Ca2SbAt (R-3m, no. 166) by r²SCAN+rVV10 → Sb 5s orbital occupancy per atom 1.8, band center ε_5s − E_VBM of occupied Sb states -7.96 eV, Sb 5p orbital occupancy per atom 5.0, band center ε_5p − E_VBM of occupied Sb states -0.95 eV, At 6p orbital occupancy per atom 5.7, band center ε_6p − E_VBM of occupied At states -3.60 eV
dinickel germanide (P-1, no. 2) by r²SCAN → Ni 3d orbital occupancy per atom 8.9, mean energy of the filled nickel 3d states measured from the Fermi level -2.00 eV, Ge 4s orbital occupancy per atom 1.5, mean energy of the filled germanium 4s states measured from the Fermi level -9.67 eV, Ge 4p orbital occupancy per atom 3.0, mean energy of the filled germanium 4p states measured from the Fermi level -4.76 eV
LaPd2Au3 (P6/mmm, no. 191) by r²SCAN → Au 5d orbital occupancy per atom 9.7, mean energy of the filled gold 5d states measured from the Fermi level -4.84 eV
taaffeite (Mg3BeAl8O16) by r²SCAN → Al 3p orbital occupancy per atom 0.7, band center ε_3p − E_VBM of occupied Al states -3.40 eV, O 2p orbital occupancy per atom 5.2, band center ε_2p − E_VBM of occupied O states -2.26 eV
iron monoaluminide (Cmmm, no. 65) by r²SCAN → Fe 3d orbital occupancy per atom 6.8, mean energy of the filled iron 3d states measured from the Fermi level -2.59 eV, Al 3p orbital occupancy per atom 2.5, mean energy of the filled aluminum 3p states measured from the Fermi level -4.12 eV
Ba2AuSn (P4/mmm, no. 123) by r²SCAN → Sn 5p orbital occupancy per atom 3.6, mean energy of the filled tin 5p states measured from the Fermi level -1.27 eV
C12H7F4I2NO (P-1) by r²SCAN+rVV10 → N 2p orbital occupancy per atom 2.6, band center ε_2p − E_VBM of occupied N states -7.04 eV, I 5p orbital occupancy per atom 4.8, band center ε_5p − E_VBM of occupied I states -1.46 eV, F 2p orbital occupancy per atom 5.2, band center ε_2p − E_VBM of occupied F states -6.43 eV
AuBe5-type UNi5 by r²SCAN → U 6d orbital occupancy per atom 3.8, mean energy of the filled uranium 6d states measured from the Fermi level -3.41 eV, U 5f orbital occupancy per atom 2.8, mean energy of the filled uranium 5f states measured from the Fermi level -1.60 eV, Ni 3d orbital occupancy per atom 8.8, mean energy of the filled nickel 3d states measured from the Fermi level -2.19 eV